Relaxed structures from a DFT study of the aqueous oxidation of the Si-Si bond of SiH3-SiH3 (a cluster model of silicon) by H2O2 with H3O⁺; 3 further explicit waters, its parts already together, one-step oxidation

They can include metastable forms and fragments. Learned potentials proposed many of the starting structures.

The products' complex (17 H, 6 O and 2 Si atoms, charge +1, singlet), relaxed in B3LYP-D4 in a continuum of water:
25
pbc="F F F"
Si -0.838 -2.443 -0.09
Si 1.384 -1.122 -1.815
O 0.577 -1.651 -0.461
O 0.542 1.525 1.884
O -1.954 1.021 1.605
O -1.745 1.399 -1.129
O 0.676 2.563 -0.456
O 1.788 -0.723 1.924
H -0.673 -3.894 -0.335
H -1.931 -1.908 -0.936
H -1.116 -2.19 1.34
H 0.418 -0.482 -2.738
H 2.036 -2.272 -2.484
H 2.399 -0.146 -1.362
H 1.476 -1.145 1.096
H 0.704 1.948 0.961
H -2.005 1.059 0.619
H -0.456 1.276 1.869
H -2.243 0.128 1.852
H -1.742 0.62 -1.707
H -2.402 1.998 -1.52
H -0.135 2.156 -0.847
H 1.414 2.281 -1.019
H 1.074 0.648 1.92
H 2.75 -0.644 1.829

The reactants' complex (17 H, 6 O and 2 Si atoms, charge +1, singlet), relaxed in B3LYP-D4 in a continuum of water:
25
pbc="F F F"
Si 0.535 1.351 2.853
Si -1.331 0.071 3.482
O 1.301 -1.238 -0.665
O 0.296 -1.348 0.349
O -1.483 0.387 -0.422
O 0.279 -2.138 -2.805
O -1.269 0.21 -3.125
O 1.836 1.123 -0.973
H 1.761 0.514 2.789
H 0.758 2.439 3.843
H 0.314 1.974 1.521
H -1.507 -1.1 2.586
H -2.562 0.903 3.422
H -1.167 -0.422 4.876
H 1.549 -0.158 -0.799
H 0.895 -1.631 -1.54
H -0.409 -0.668 0.06
H -1.239 1.277 -0.123
H -1.428 0.414 -1.412
H -0.272 -2.928 -2.669
H 0.943 -2.394 -3.468
H -0.706 -0.592 -3.159
H -0.739 0.909 -3.538
H 1.075 1.66 -0.688
H 2.572 1.387 -0.394
